First-principles data

crystal	case	functional	remark	Cl–Mo bond length [Å]	bond length between adsorbate Cl and surface Ti [Å]	perpendicular height above the outermost heavy atom of the adsorbate-free substrate [Å]
clean (100)-oriented TiN surface	Cl atom (bonded to Mo, and to Ti of the surface; one of 3 alike) of intact adsorbed MoOCl4, coverage 0.86 per nm²	r2SCAN+rVV10	partly dissociated, with a bond stretched by over 18%; may be in another magnetic state	2.45	2.42	2.4